spinel Ti<sub>2</sub>LiO<sub>4</sub> [Fd-3m], double counting: following, bands: r2scan, kelvin: 600, wavelength: 633
functional: r2SCAN+DMFT at 600 K with no U on the anions
energy gap of the paramagnetic phase in the DMFT optical-response calculation: 0.0 eV
DMFT reflectance at 633 nm: 4 %
α(633 nm) from DMFT: 3.0 per μm
conductivity spectral weight from 0 to 0.5 eV in DMFT, normalised to its band-theory value: 79 %
α<sub>sol</sub> (flat metal surface, DMFT): 79 %
visible light transmittance of a 10 nm film (DMFT): 95 %